Computed values

We ran r2SCAN on orthorhombic intermetallic Ca2NiZn in Amm2, #38 and found that its L* (CIELAB colour) is 81, its a* is 0.00, its CIELAB yellow-blue coordinate b* is 3 and its CIELAB chroma is 3.

When orthorhombic Y2RuRhGe2 (yttrium ruthenium rhodium germanide) in Pmc21, #26 is calculated with r2SCAN, the L* (CIELAB colour) is 74, the a* is -2, the CIELAB yellow-blue coordinate b* is 2 and the CIELAB chroma is 3.